Computed values

- Ca2SnSe2S in Imm2, #44, under biaxial strain of +0.75% in the (001) plane: TASK calculated energy gap 1.9 eV
- BaB2SiO6 in R-3, #148: PET-MAD-S 1.6 (machine-learned potential) compression modulus 127 GPa
- CaPdAgGa in R3m, #160, same cell size and shape as CaPdCuGa: DFT (r2SCAN) phonon-induced electrical resistivity parallel to the basal plane at 300 K 23.92 μΩ·cm, ρ_ph(300 K) along c 105.5 μΩ·cm, electron-phonon coupling constant λ 1.243, electron mean free path λ (300 K) 3.243 nm
- Mg4Se3Te in Cm, +1% uniaxial strain along [010], other dimensions held: r2SCANh+SOC calculated lowest direct band-gap energy E_dir 3.034 eV
- NbSnS2Se2 in P-6m2, #187, at 1 gigapascals: rVV10 (remark: without LO-TO splitting) highest Γ-point phonon frequency 349 1/cm
- caesium hexafluorotitanate in P-3m1, #164, same cell size and shape as Cs2HfF6: revPBE0+SOC calculated lowest direct band-gap energy E_dir 8.030 eV
- Ge8SSe6Te in Cmmm, #65: HISS+SOC calculated lowest direct band-gap energy E_dir 0.295 eV
- zircon-type ZrSiO4: DFT (r2SCAN) isotropic shear modulus μ (Hill approximation) 107.3 GPa, Hill-averaged Young's modulus 278.2 GPa, stiffness matrix element C11 421.5 GPa, stiffness matrix element C12 66.30 GPa, stiffness matrix element C13 154.2 GPa, stiffness matrix element C33 480.3 GPa; vs lab value: shear modulus = 109 GPa (zircon, single crystal, 298 K, isotropic average, nonmetamict), Young's modulus = 206 GPa (zircon), C11 = 423.7 GPa (zircon, single crystal, set iii of three), C12 = 70.3 GPa (zircon), C13 = 154 GPa (zircon), C33 = 490 GPa (zircon)
- Au2AgNiIn2 in P-4m2, #115: DFT (PBEsol) DOS near E_F (about ±0.2 eV) 0.512 states/eV per atom
- VIrAl2 in P4/mmm, #123: hybrid DFT (HSE06) calculated energy gap 0.0 eV
- ZnGaAsS in R3m, #160, same cell size and shape as CdGaAsS: DFT (PBEsol) calculated energy gap 0.3 eV
- MoNiGa in I4mm, #107: DFT (LDA) DOS near E_F (about ±0.2 eV) 0.645 states/eV per atom, Fermi-surface average of v_F 3.825 10⁵ m/s
- CsRbHCl in R3m, #160, under biaxial strain of +1.6% in the (0001) plane: DFT (LDA) volume 32 Å³ per atom
- Y2ScAlN4 in Pmmm, #47: WC m_e* 0.20 m_0
- LiTaN2 in I-42d, #122: vdW-DF-cx lowest zone-center optical phonon frequency (negative if imaginary) 174.0 1/cm
- NaInBr4 in I-4, #82: HISS+SOC calculated lowest direct band-gap energy E_dir 4.767 eV